Compound	Space group	Theory	Volumetric mass density [g/cm³]	Energy above the lowest-energy combination of other phases [meV atom⁻¹]	E$_{coh}$ [eV atom⁻¹]
BeTe$_{2}$Zn	P$\bar{4}$m2, tetragonal	r2SCAN+rVV10	5.43	18	3.12